* Fe4Co2PtNi (space group Amm2, no. 38): DFT-PBE magnetic moment 1.91 μB per atom
* CoFe (space group P-6m2), +4.5% shear strain between [0001] and [11-20]: DFT-PBEsol (remark: not the ground state) magnetic moment 2.04 μB per atom; vs experiment: unstrained CoFe (CsCl type (B2), Pm-3m): saturation moment per atom = 2.35 μB (atomically ordered)
* Fe2IrPd (space group P4/mmm, no. 123), ε_biax = -0.8% in the (001) plane: revPBE magnetic moment 0.00 μB per atom
* L10 NiFe (space group P4/mmm, no. 123), ε_biax = -0.5% in the (001) plane: DFT-PBE magnetic moment 1.63 μB per atom; vs experiment: unstrained Fe0.5Ni0.5 (alloy, Fm-3m): saturation moment per atom = 1.56 μB (single crystal, 300 K, disordered, volume magnetization)